Computed values

Formula  Space group  Theory  Remark  B/G ratio  Speed of sound (longitudinal) [km s⁻¹]  S-wave velocity V_S [km s⁻¹]  Average speed of sound [km s⁻¹]  Debye temperature [K]  κ_ph,min [W/m·K]
Y₆RuAg₅ intermetallic  Cmmm, #65  DFT-r2SCAN  metallic, and in good metals electrons carry most of the heat  2.67  4.05  2.03  2.27  238  0.56